| Crystal | Case | Method | Remark | Reaction energy relative to isolated adsorbed species, without coadsorbate interactions [eV] |
|---|---|---|---|---|
| MoP(PF3)3* → MoP(PF3)2* + PF3* on the Mo/N-terminated β-Mo2N(001) surface | - | RPBE//rev-vdW-DF2 | this method puts whole depositions too far uphill | 0.54 |
| the reaction Si2H6* → SiH3SiH2* + H* on Si-terminated PtSi(011) (axes b < a < c) precovered with 3.8 CH3 per nm² | 1.58 nm² cell | optB88-vdW//rev-vdW-DF2 | not checked against measurements | -1.22 |
| the reaction Hf(NH3)Cl3* → Hf(NH2)Cl3* + H* on Hf/N-terminated HfN(100) | - | r2SCAN+rVV10//rev-vdW-DF2 | this method puts whole depositions too far uphill | -1.96 |
| surface step H2* + Br* → HBr* + H* on an Mo(321) slab carrying 7.2 preadsorbed Br atoms per nm² | 1.11 nm² cell | RPBE//rev-vdW-DF2 | not checked against measurements | 0.72 |